Al₂As₄Ga₃InP₂ (P1, no. 1) by GGA-PBEsol -> electron effective mass 0.08 m_e
AgAl₂CuS₂Se₂ (P1, no. 1) by mBJ -> electron effective mass 0.25 m_e
LaMg₂NbO₆ (I4/m, no. 87) by HLE16 (remark: doubtful) -> electron effective mass 4.90 m_e
I₄InY (C2/m, no. 12) by rVV10 (remark: doubtful) -> electron effective mass 0.86 m_e